According to PBE+D3(BJ), BiSbI6 [R3] has a theoretical min. direct gap of 2.151 eV. At the HSE06@PBE level, the (110) surface of zinc-blende InP [F-43m] (16.6 Å film) shows a theoretical min. direct gap of 1.681 eV. Experimentally, bulk InP (sphalerite, F-43m) has a band gap of 1.35 eV (at Γ).